When Y4CuTe3 [Cmmm] is calculated with r2SCAN+rVV10, the volumetric mass density is 5.97 g/cc, the energy above the convex hull of competing phases is 49 meV/atom, the atomization energy per atom is 4.83 eV per atom and the total density of states (TDOS) at EF is 0.66 per eV per atom.
We ran DFT (r2SCAN) on Ho2IrGe [P21/m] and found that its volumetric mass density is 11.29 g/cc, its energy above the convex hull of competing phases is 19 meV/atom and its total density of states (TDOS) at EF is 0.65 per eV per atom.
When La4Bi3 [I-43d] is calculated with DFT (r2SCAN), the volumetric mass density is 8.05 g/cc, the energy above the convex hull of competing phases is 24 meV/atom, the atomization energy per atom is 4.34 eV per atom and the total density of states (TDOS) at EF is 0.59 per eV per atom.
When Y3MgN2 [P63/mmc] is calculated with DFT (r2SCAN), the volumetric mass density is 4.50 g/cc, the atomization energy per atom is 5.22 eV per atom and the total density of states (TDOS) at EF is 0.383 per eV per atom.
We ran DFT (r2SCAN) on Ca3Ir4Si4 [I-43m] and found that its volumetric mass density is 8.15 g/cc, its energy above the convex hull of competing phases is -11 meV/atom, its atomization energy per atom is 5.82 eV per atom and its total density of states (TDOS) at EF is 0.46 per eV per atom.
We ran DFT (r2SCAN) on LaAgSi2 [Cmcm] and found that its volumetric mass density is 6.14 g/cc, its energy above the convex hull of competing phases is -5 meV/atom, its atomization energy per atom is 4.62 eV per atom and its total density of states (TDOS) at EF is 0.26 per eV per atom.
We ran DFT (r2SCAN) on Sr23YZr4O32 [Cmmm] and found that its volumetric mass density is 4.78 g/cc, its energy above the convex hull of competing phases is 40 meV/atom, its atomization energy per atom is 5.81 eV per atom and its total density of states (TDOS) at EF is 0.13 per eV per atom.
When BaTh(PO4)2 [C2/c] is calculated with DFT (r2SCAN), the volumetric mass density is 5.71 g/cc, the energy above the convex hull of competing phases is -51 meV/atom and the atomization energy per atom is 6.34 eV per atom.
We ran DFT (r2SCAN) on Tm2GeTe [R-3m] and found that its volumetric mass density is 8.46 g/cc, its energy above the convex hull of competing phases is -42 meV/atom and its total density of states (TDOS) at EF is 0.10 per eV per atom.
We ran r2SCAN+rVV10 on BaCu2Zn3 [Cmcm] and found that its volumetric mass density is 7.02 g/cc, its energy above the convex hull of competing phases is -16 meV/atom, its atomization energy per atom is 2.78 eV per atom and its total density of states (TDOS) at EF is 0.47 per eV per atom.
We ran r2SCAN+rVV10 on ZnAl4As4Se [R3m] and found that its volumetric mass density is 4.04 g/cc, its energy above the convex hull of competing phases is 3 meV/atom and its atomization energy per atom is 3.81 eV per atom.
We ran DFT (r2SCAN) on MnFe3 [P4/mmm] and found that its volumetric mass density is 7.61 g/cc, its energy above the convex hull of competing phases is 79 meV/atom, its atomization energy per atom is 4.23 eV per atom and its total density of states (TDOS) at EF is 0.74 per eV per atom.
When Ti6NbRh5 [Immm] is calculated with DFT (r2SCAN), the volumetric mass density is 8.27 g/cc, the energy above the convex hull of competing phases is -16 meV/atom, the atomization energy per atom is 5.87 eV per atom and the total density of states (TDOS) at EF is 0.59 per eV per atom.
We ran DFT (r2SCAN) on Ca2Ni7P4 [Pmn21] and found that its volumetric mass density is 5.94 g/cc, its energy above the convex hull of competing phases is -18 meV/atom, its atomization energy per atom is 4.65 eV per atom and its total density of states (TDOS) at EF is 0.56 per eV per atom.
We ran DFT (r2SCAN) on PtGeTe [P213] and found that its volumetric mass density is 10.53 g/cc, its energy above the convex hull of competing phases is 29 meV/atom and its atomization energy per atom is 4.41 eV per atom.
When AgC4N3 [Ima2] is calculated with r2SCAN+rVV10, the volumetric mass density is 2.77 g/cc, the energy above the convex hull of competing phases is 523 meV/atom and the atomization energy per atom is 5.54 eV per atom.